* PdLaBa$_{2}$O$_{6}$ [Fm-3m]: MACE-MPA-0 (machine-learned potential) shear modulus (Hill average) 42.38 GPa, Young's modulus (Hill average) 111.6 GPa, elastic constant C11 187.7 GPa, elastic constant C12 57.94 GPa, elastic constant C44 31.67 GPa, Poisson's ratio (Hill average) 0.316
* Ag$_{4}$Mg$_{2}$LaSr$_{5}$ [I4/mmm]: SevenNet-l3i5 (machine-learned potential) shear modulus (Hill average) 13.26 GPa, Young's modulus (Hill average) 34.38 GPa, elastic constant C11 47.50 GPa, elastic constant C12 18.54 GPa, elastic constant C13 21.29 GPa, elastic constant C33 37.10 GPa